Calculated properties

With PBEsol, we obtain for Al₂YLuO₆ (space group Imm2) (constrained to the LaYAl₂O₆ lattice) (remark: without LO-TO splitting) a highest phonon wavenumber at q = 0 (without LO–TO splitting) of 699 cm-1.
With PBE, we obtain for Rb2PtCl4 (space group P4/mmm) (remark: without LO-TO splitting) a highest phonon wavenumber at q = 0 (without LO–TO splitting) of 314 cm-1.